DFT results

Crystal & Case & Method & Remark & Result \\
\hline
HCOOH* → HCO* + OH* on Ir(100) & - & rev-vdW-DF2 & this method missed its lab check & forward activation barrier from the adsorbed reactant 0.23 eV; apparent activation energy relative to the gas-phase reactant -0.62 eV \\
the reaction CHCHCCHCHC* → CHCHCCHCH* + C* on Rh(100) & - & r2SCAN+rVV10//rev-vdW-DF2 & the same calculation in rev-vdW-DF2 missed its lab check & forward activation barrier from the adsorbed reactant 0.66 eV \\
Zr(CH2)–H bond-breaking step Zr(CH3)* → Zr(CH2)* + H* on Al-terminated D023-ZrAl3(110) & - & optB88-vdW//rev-vdW-DF2 & the same calculation in rev-vdW-DF2 missed its lab check; the barrier may be too low, as DFT didn't follow the whole path & forward activation barrier from the adsorbed reactant 0.92 eV \\
elementary step SiH3N(CH3)2* → SiH2N(CH3)2* + H* on Mo3Si(110) (Si termination) with N(CH3)2 pre-adsorbed at 3.7 per nm² & slab area 1.35 × 10⁻¹⁴ cm² per cell & RPBE//rev-vdW-DF2 & the layer rearranges into a higher form than its reference, and a lower one may exist; the search may have missed a lower arrangement of the layer & forward activation barrier from the adsorbed reactant 0.17 eV; TS energy shift, covered minus clean surface, gas-referenced 0.95 eV \\